{"formula": "MgZnO2", "sg": "P4/mmm, No. 123", "xc": "PET-MAD-S 1.6+D3(BJ) (machine-learned potential)", "ΔH_mix relative to MgO (Fm-3m) and ZnO (Fm-3m) [meV atom⁻¹]": -4.372}